crystal & space group & system & method & remark & result \\
\hline
BeNi & Pm$\bar{3}$m & under biaxial strain of -1.6% in the (001) plane & PBE & doubtful & strain energy 1.338 meV per atom \\
KZnP & P6$_3$/mmc & under biaxial strain of +1% in the (0001) plane & revPBE & - & strain energy 1.851 meV per atom; mean in-plane stress σ$_∥$ (positive = tensile) 1.195 GPa \\
LuGaO$_3$ & P3m1 & under biaxial strain of -2.4% in the (0001) plane & PBEsol & - & strain energy 13.32 meV per atom; mean in-plane stress σ$_∥$ (positive = tensile) -7.589 GPa \\
Sc3Zn2InO8 & Cm & +1% biaxial strain in the (010) plane & MACE-MPA-0 (machine-learned potential) & - & strain energy 1.577 meV per atom; mean in-plane stress σ$_∥$ (positive = tensile) 1.972 GPa \\